compound & symmetry & functional & E_g^dir − E_g (DD-r2SCANH) [eV] \\
\hline
Li2SrSe2 & P-3m1, trigonal & DD-r2SCANH with spin-orbit coupling & 0.33 \\
NbVO5 & P4/nmm & DD-r2SCANH with spin-orbit coupling & 0.00 \\
Li3LuCl6 & C2 & DD-r2SCANH with spin-orbit coupling & 0.11 \\
Bi12GeO20 & I23, cubic & DD-r2SCANH with spin-orbit coupling & 0.27 \\